Crystal, Symmetry, Functional, Remark, Harmonic average of the effective mass of holes over crystal directions [m₀]
CaGaAlS4, P4/nbm, BLYP, -, 0.884
KGaSe2, C2/c, DFT (LDA), doubtful: it relaxed to a cell whose proportions differ from the given one's by over 8%, 0.642